Computed values

gaseous C2H5Br, name: bromoethane / r2SCAN-D4//ωB97X-D3(BJ) / IP_ad: 10.03 eV
gaseous GeF4(OH2), name: aquatetrafluorogermanium / ωB97M-V//ωB97X-D3(BJ) (remark: not checked against measurements; DFT may falsely share the charge between the ion's pieces) / adiabatic IE to a weakly bound cationic complex of fragments: 11.90 eV
gaseous GaCl2I, name: dichloroiodogallium / B2GP-PLYP-D3(BJ)//ωB97X-D3(BJ) (remark: not checked against measurements) / IP_ad: 9.82 eV / adiabatic electron affinity EA_ad: 1.95 eV
gaseous Mo(CF3)F4, name: tetrafluoro(trifluoromethyl)molybdenum / ωB97M-V//ωB97X-D3(BJ) (remark: not checked against measurements) / adiabatic ionisation potential (AIP) for forming the rearranged cation: 9.06 eV
gaseous ZrCl2(NCO), name: dichloro(isocyanato)zirconium / ωB97M-V//ωB97X-D3(BJ) (remark: not checked against measurements) / IP_ad: 7.65 eV
gaseous VI3, name: vanadium triiodide / B2GP-PLYP-D3(BJ)//ωB97X-D3(BJ) (remark: not checked against measurements; an electronic state is unsure; spin-contaminated) / IP_ad: 7.74 eV
gaseous SnCl2(dmae), name: dichloro(2-dimethylaminoethoxo)tin / ωB97M-V//ωB97X-D3(BJ) (remark: not checked against measurements) / IP_ad: 6.49 eV
gaseous CrI3, name: chromium triiodide / ωB97M-V//ωB97X-D3(BJ) (remark: not checked against measurements) / adiabatic ionisation potential (AIP) for forming the rearranged cation: 8.76 eV / adiabatic electron affinity EA_ad: 4.27 eV
gaseous InCl(NiPr2), name: chloro(diisopropylamido)indium / ωB97M-V//ωB97X-D3(BJ) (remark: not checked against measurements) / IP_ad: 6.63 eV
gaseous c-C4H6F2, name: 1,1-difluorocyclobutane / r2SCAN-D4//ωB97X-D3(BJ) / IP_ad: 9.79 eV
gaseous Pt(CO)2(OH2), name: aquadicarbonylplatinum / r2SCAN-D4//ωB97X-D3(BJ) (remark: not checked against measurements; a structure keeps a stray imaginary mode) / IP_ad: 8.05 eV
gaseous Mo(CO)4(PMe3), name: tetracarbonyl(trimethylphosphine)molybdenum / ωB97M-V//ωB97X-D3(BJ) (remark: not checked against measurements; far from the other functionals) / IP_ad: 6.96 eV
gaseous Si(SiH3)3, name: tris(silyl)silicon / B2GP-PLYP-D3(BJ)//ωB97X-D3(BJ) / IP_ad: 7.18 eV
gaseous RhF4, name: rhodium tetrafluoride / ωB97M-V//ωB97X-D3(BJ) (remark: not checked against measurements; a ground state's spin is unsure) / IP_ad: 12.36 eV
gaseous [CuH]2, name: copper monohydride dimer / PBE0-D3(BJ)//ωB97X-D3(BJ) (remark: not checked against measurements) / adiabatic ionisation potential (AIP) for forming the rearranged cation: 7.74 eV / electron affinity at the fixed neutral geometry: 1.38 eV / adiabatic electron affinity EA_ad: 1.44 eV / vertical detachment energy of the anion: 1.52 eV
gaseous CoCl(py), name: chloro(pyridine)cobalt / ωB97M-V//ωB97X-D3(BJ) (remark: not checked against measurements) / IP_ad: 6.90 eV